Simulation summary

With diffusion Monte Carlo on cohesion (with LDA's fixed nodes), we obtain for NaSrAs [P-62m] a DMC atomization energy per atom of 2.91 eV per atom.
Calculations on half-Heusler LiMgSb with diffusion Monte Carlo on cohesion (with LDA's fixed nodes) yield a DMC atomization energy per atom of 2.61 eV per atom.
With diffusion Monte Carlo on cohesion (with LDA's fixed nodes), we obtain for Ca2Zr3O8 [C2/m] a DMC atomization energy per atom of 6.98 eV per atom.